2H-AlN, Si dopant on an Al site paired with a Ti dopant on an Al site, charge state +1, total spin 1/2, approximate point group C1 | HSE06 hybrid DFT | net spin on all the Al atoms 0.04 electrons | net spin on all the N atoms 0.08 electrons | net spin on all the Si atoms 0.01 electrons | net spin on all the Ti atoms 0.87 electrons
sapphire (Al2O3), Hf dopant on an Al site paired with a Hf dopant on an Al site, charge state 0, S = 1, approximately C_i symmetry | PBEsol on HSE06 geometries (remark: the ground state is unsure) | net spin on all the Al atoms 0.07 electrons | net spin on all the Hf atoms 1.33 electrons | net spin on all the O atoms 0.60 electrons
HfZrO4 (Pc), Al on Hf's site next to Ti on Hf's site, polar orthorhombic phase, Hf and Zr in alternate (001) planes, charge -2, spin 1/2, about C1 symmetry | r2SCAN on HSE06 geometries | net spin on all the Al atoms 0.00 electrons | net spin on all the Hf atoms 0.01 electrons | net spin on all the O atoms 0.08 electrons | net spin on all the Ti atoms 0.87 electrons | net spin on all the Zr atoms 0.04 electrons
o-HfO2 (Pca21), Al dopant on a Hf site paired with a Ti dopant on a Hf site, charge state 0, total spin 1/2, approximate point group C1 | HSE06 hybrid DFT (remark: a lower, rearranged state exists; the electron may be partly the host's own) | net spin on all the Al atoms -0.01 electrons | net spin on all the Hf atoms -0.01 electrons | net spin on all the O atoms 1.03 electrons | net spin on all the Ti atoms -0.01 electrons